Simulation summary

DFT (LDA) predicts that the CrKS2(10-10) surface (space group P-3m1, #164) (12.4 Å film) (remark: doubtful: it includes the strain energy of another functional's geometry) has an E_surf of 0.6 J/m2.

DFT-PBEsol gives the CuPtBa2(11-20) surface (space group R3m, #160) (6.7 Å film) an E_surf of 0.6 J/m2.

DFT-r2SCAN gives the (110) surface of SnHgS2 (space group P-1) (9.2 Å film) an E_surf of 0.2 J/m2.

r2SCAN+D3(BJ)-ATM+SOC predicts that the (010) surface of Ta2Au (space group Fmmm) (10.6 Å film) has an E_surf of 2.6 J/m2.

DFT-HSE06 gives the Zn3BeSe4(11-20) surface (space group R3m, #160) (3.9 Å film) an E_surf of 0.3 J/m2.

optB88-vdW predicts that the ZnMoZrHf(110) surface (space group F-43m, #216) (4.7 Å film) (remark: doubtful: it includes the strain energy of another functional's geometry) has an E_surf of 1.9 J/m2.

DFT (LDA) gives the (010) surface of CrGa2Sb2 (space group Ibam) (5.8 Å film) (remark: doubtful: it includes the strain energy of another functional's geometry) an E_surf of 0.5 J/m2.

MACE-MPA-0 (machine-learned potential) gives the MgRb2CsBr5(100) surface (space group Immm, #71) (5.2 Å film) an E_surf of 0.1 J/m2.

DFT-r2SCAN gives the ordered Ta0.2Nb0.8Mo(110) surface (space group P4/mmm, #123) (6.8 Å film) an E_surf of 2.9 J/m2.

SevenNet-0 (machine-learned potential) predicts that the Pd3Co(11-20) surface (space group R-3m, #166) (8.1 Å film) has an E_surf of 1.5 J/m2.

vdW-DF-cx predicts that the IrRu3(11-20) surface (space group P-6m2, #187) (6.7 Å film) (remark: doubtful: it includes the strain energy of another functional's geometry) has an E_surf of 4.1 J/m2.

MACE-MPA-0 (machine-learned potential) gives the Ga2PdPtZr2(11-20) surface (space group P-6m2, #187) (8.9 Å film) an E_surf of 1.6 J/m2.

SCAN+rVV10 predicts that the ordered Mg0.5Zn0.5La(110) surface (space group Fm-3m, #225) (13.4 Å film) (remark: doubtful: it includes the strain energy of another functional's geometry) has an E_surf of 0.9 J/m2.

vdW-DF2 gives the NiCoZrHf(110) surface (space group Amm2, #38) (7.6 Å film) (remark: doubtful: it includes the strain energy of another functional's geometry) an E_surf of 1.6 J/m2.

DFT-r2SCAN predicts that the (100) surface of NbMoN (space group P4/nmm) (10.8 Å film) has an E_surf of 3.2 J/m2.

DFT-r2SCAN predicts that the V4N3(100) surface (space group I4/mmm, #139) (10.1 Å film) has an E_surf of 1.4 J/m2.